First-principles data

HSE06 (relaxed in HSE06) predicts that interstitial O in amorphous InGaZnO4 (at a site where it rests at charge 0 as a peroxide ion, with O bonded to Zn at 1.95 Å, Zn at 2.06 Å, and O bonded to Ga at 1.90 Å, In at 2.32 Å, Fermi level at the conduction band minimum, against ½O2) (remark: a learned potential made the glass; not checked against measurements, and a related check on crystals missed; one site in one model) has a formation energy (charge 0) of 0.65 eV, a formation energy (charge -1) of 0.69 eV and a formation energy (charge -2) of -0.87 eV.
RPBE//rev-vdW-DF2 predicts that SiCl2F adsorbed on Si-terminated ZrSi2(021) (axes c < a < b) (remark: the same calculation in rev-vdW-DF2 missed its lab check) has a formation energy (against HF(g), SiH4(g), HCl(g) and H2(g)) of -2.84 eV.
r2SCAN+rVV10//rev-vdW-DF2 gives AlH(CH₃)* on Al-terminated θ-CuAl₂(001) (remark: the same calculation in rev-vdW-DF2 missed its lab check) a formation energy (against Al(s) and CH4(g)) of 0.04 eV.
rev-vdW-DF2 predicts that CNH adsorbed on Si-terminated Mo3Si(110) (remark: this method missed its lab check) has a formation energy (against CH4(g), NH3(g) and H2(g)) of 2.07 eV.
optB88-vdW//rev-vdW-DF2 predicts that CHCCHCHCCHO/W(110) (remark: the same calculation in rev-vdW-DF2 missed its lab check) has a formation energy (against CH4(g), H2O(g) and H2(g)) of 3.38 eV.
r2SCAN+rVV10//rev-vdW-DF2 predicts that atomic H adsorbed on Al/Ni-terminated NiAl(110) precovered with 7.5 Al(CH3) per nm² (A = 0.94 nm²) (remark: the same calculation in rev-vdW-DF2 missed its lab check on clean surfaces) has a formation energy (against H2(g)) of -0.19 eV and a change in adsorption energy from the clean surface (positive if weaker) of 0.26 eV.
r²SCAN gives a-InGaZnO (In:Ga:Zn = 1:1:2) with one O atom replaced by F (O site originally coordinated by two Zn (1.94, 2.00 Å), In (2.12 Å) and Ga (2.14 Å), E_F at the CBM, referenced to ½F₂ and ½O₂) (remark: a learned potential made the glass; not checked against measurements; one site in one model; includes a lasting rearrangement of the glass) a formation energy (charge +1) of -0.75 eV.
HISS predicts that a peroxy linkage formed by self-trapped holes (charge state +2) in an amorphous oxide of In and Zn in the atomic ratio 1:2 (on atoms within a few Å of an O site at the top of the valence band, originally bonded to Zn at 1.93 Å, Zn at 1.97 Å, Zn at 2.00 Å, Zn at 2.03 Å, Fermi level at the conduction band minimum, against the perfect film) (remark: a learned potential made the glass; not checked against measurements, and a related check on crystals missed; one site in one model) has a formation energy (charge +2) of 4.41 eV.
RPBE//rev-vdW-DF2 predicts that Co(CO)₃ adsorbed on the Co/Si-terminated CoSi(100) surface (remark: the same calculation in rev-vdW-DF2 missed its lab check; some starts fell apart, so it may be short-lived) has a formation energy (against Co(s), CH4(g), H2O(g) and H2(g)) of 4.62 eV.
rev-vdW-DF2 gives adsorbed CH₃NCH on the Al-terminated γ-TiAl(110) surface (remark: this method missed its lab check) a formation energy (against CH4(g), NH3(g) and H2(g)) of 1.67 eV.
r2SCAN+rVV10//rev-vdW-DF2 gives CH₂CHCHCH adsorbed on the N/Ti-terminated TiN(100) surface (remark: the same calculation in rev-vdW-DF2 missed its lab check) a formation energy (against CH4(g) and H2(g)) of 5.24 eV.
r²SCAN gives N on O's site in amorphous In-Ga-Zn oxide (In:Ga:Zn = 3:1:1) (at an O site originally bonded to In at 2.12 Å, In at 2.24 Å, In at 2.34 Å, In at 2.37 Å, Fermi level at the conduction band minimum, against ½N2 and ½O2) (remark: a learned potential made the glass; not checked against measurements, and a related check on crystals missed; a single hole may be bound too weakly; one site in one model) a formation energy (charge 0) of 4.81 eV.